Calculated properties

With DFT-PBEsol, we obtain for YbSb₂O₄I (space group P4/mmm, No. 123) a B0 of 77 GPa.

With DFT (r2SCAN), we obtain for CdSbSe₂Cl (space group C2/m, No. 12) a B0 of 28 GPa.

With MACE-MPA-0 (machine-learned potential), we obtain for PdNi₅ intermetallic (space group C2/m, No. 12) a B0 of 201 GPa.

Calculations on BaCdBiF (space group P4/nmm) with PET-MAD-S 1.6 (machine-learned potential) yield a B0 of 36 GPa.

Calculations on Cs₂CaZn₂S₄ (cesium calcium zinc sulfide) (space group C2/m, No. 12) (with the lattice vectors of Cs₂CaCd₂S₄) with DFT (r2SCAN) yield a B0 of 19 GPa.

Calculations on Cu₃AsTe₄ (space group I-42m, No. 121) with PET-MAD-S 1.6 (machine-learned potential) yield a B0 of 53 GPa.

With PET-MAD-S 1.6 (machine-learned potential), we obtain for In2Au4SbBi (space group Cmme) a B0 of 78 GPa.

With DFT (r2SCAN), we obtain for SrAg₃Ga₂ intermetallic (space group P6/mmm, No. 191) a B0 of 67 GPa.

Calculations on Fe₂PtPd₃Ni₂ intermetallic (space group Pmmm, No. 47) with PET-OMat-S (machine-learned potential) yield a B0 of 142 GPa.

With Stillinger-Weber (force field), we obtain for Hg₃Cd₅S₇Se (space group P3m1, No. 156) a B0 of 63 GPa.

Calculations on Rb₃KZn₂Pb₂ intermetallic (space group Pm, No. 6) (with the lattice vectors of Rb₃KCd₂Pb₂) with DFT-PBEsol yield a B0 of 9 GPa.

Calculations on Sc₃Au₂Zn₂Ge₂ (scandium gold zinc germanide) (space group Cm, No. 8) with DFT-PBEsol yield a B0 of 103 GPa.

With PET-OMAD-S (machine-learned potential), we obtain for Cu₃AlTe₄ (copper aluminum telluride) (space group I-42m, No. 121) a B0 of 58 GPa.

Calculations on Pd₂AgSn intermetallic (space group P4/mmm, No. 123) with PET-OMat-S (machine-learned potential) yield a B0 of 122 GPa.

Calculations on Ta2W5 (space group R-3m) with EAM (force field) yield a B0 of 269 GPa.

Calculations on Ni₂AgAl₅ intermetallic (space group P2, No. 3) with SevenNet-l3i5 (machine-learned potential) yield a B0 of 123 GPa.

With HSE03, we obtain for Ir₂B₃ (iridium boride) (space group P6₃/mmc, No. 194) a B0 of 313 GPa.

Calculations on MoCr₄Zn intermetallic (space group F-43m, No. 216) with PET-OMat-S (machine-learned potential) yield a B0 of 214 GPa.

With DFT (r2SCAN), we obtain for Zr₅Cd₂C₃ (zirconium cadmium carbide) (space group R-3m, No. 166) a B0 of 123 GPa.

Calculations on Rb₂SCl₄ (space group I4/mmm, No. 139) with hybrid DFT (HSE06) yield a B0 of 11 GPa.

With PET-OMat-S (machine-learned potential), we obtain for ZnHg₃S₂Se₂ (space group Fmm2, No. 42) a B0 of 48 GPa.

With MACE-MPA-0 (machine-learned potential), we obtain for BaBi₂O₆ (barium bismuth oxide) (space group P-31m, No. 162) a B0 of 61 GPa.

Calculations on AlPS₂Se₂ (space group P1, No. 1) with MACE-MPA-0 (machine-learned potential) yield a B0 of 20 GPa.

With SevenNet-0 (machine-learned potential), we obtain for CoNiAlSi2 (space group Pm) a B0 of 136 GPa.